Simulation summary

| Compound | Functional | Remark | Proposed-path barrier height above the adsorbed initial state [eV] |
|---|---|---|---|
| transfer of the cyclo-CCHCHCHCHCH ligand from the Mo adatom of Mo(cyclo-CCHCHCHCHCH)* to the Mo(111) surface | r2SCAN+rVV10//rev-vdW-DF2 | the same calculation in rev-vdW-DF2 missed its lab check; no saddle was found on the path | 1.19 |